Calculated properties

monoclinic HfAgRbTe3 (space group P21/m, monoclinic) was studied in r²SCAN+rVV10, where its formation energy equals -0.91 eV/atom.